| Crystal | Case | Theory | Remark | Result |
|---|---|---|---|---|
| pristine molybdenum (110) substrate | C atom (bonded to O and Co, and to 3 Mo of the surface; one of 2 alike) of intact adsorbed Co(CO)3(NO), at a coverage of 0.89/nm² | PBEsol ΔSCF on r2SCAN+rVV10 geometries | its lab check passed, but had no case like this | C 1s core-level binding energy relative to E_F (calibrated against one experimental peak) 284.99 eV |
| beta-silicon nitride | P substitutional on Si neighboring a P substitutional on Si, total magnetic moment 1 μB for q = +1 and 0 μB for q = 0, metastable configuration at q = 0 | r2SCAN + one-dimensional multiphonon theory with HSE06 coupling | one charge is never the lowest (negative U); other routes probably dominate; depends on where the coupling is taken; such values missed their lab check badly, and real capture can be far faster | direct NMP electron capture cross section, 300 K, charge state +1 2.6e-15 cm² |
| a-In–Ga–Zn–O with cation ratio In:Ga:Zn = 2:1:2 | Zn atom (bonded to 5 O; 2.84 Å from the defect) at an O vacancy (charge 0; the missing O was bonded to 2 Ga and 1 Zn; nearest metals Ga at 1.3 Å, Zn at 1.9 Å, Ga at 2.7 Å, Zn at 2.8 Å and In at 3.4 Å) | r²SCAN | such values missed their lab check; a learned potential made the glass; includes a lasting rearrangement of the glass | ⁶⁷Zn NQCC (C_Q) 23.3 MHz; electric-field-gradient (EFG) asymmetry η 0.67 |
| Al2O3 on (0001) Al0.25Ga0.75N | Ga atom (bonded to 3 N at 1.97 to 2.02 Å; 1.9 Å from the defect's centre; 3.4 Å into the Al0.25Ga0.75N from the interface at the Ga face (0001) of Al0.25Ga0.75N) at an N vacancy (charge 0; spin moment 1 μB; 4.0 Å into the Al0.25Ga0.75N from the interface at the Ga face (0001) of Al0.25Ga0.75N) in a stack | HSE06 | one small model of the interface; the glass has partly ordered | ground-state IAO charge of Ga 0.54 e |